amorphous SiO₂ surface bearing 4.1 OH groups per nm², reaction OH* + OctPO3H2 → C8H18O3P* + H2O (OctPO3H2 = octylphosphonic acid), surface cell area 2.90 nm² / optB88-vdW//r2SCAN+rVV10 (remark: r2SCAN+rVV10 missed its lab check on barriers; one patch of a glass that a learned potential made; the slab has a lower form) / transition-state energy relative to the adsorbed state: 1.12 eV / ETS relative to the separated reactants: -0.91 eV
otherwise hydrogen-terminated Si(110) surface, reaction SiH2Cl* → SiH* + HCl(g) (elimination from an adsorbed fragment; the group's Cl leaves with one of its own H atoms) at two bonded surface atoms (Si-SiH2Cl and Si-H), 1.25 nm² supercell / RPBE//r2SCAN+rVV10 (remark: not checked against measurements) / activation energy: 2.53 eV / reverse barrier from the adsorbed products: 0.07 eV / max(Ej − Ei) over all states i and later states j of the reaction path, including the desorbed state: 2.53 eV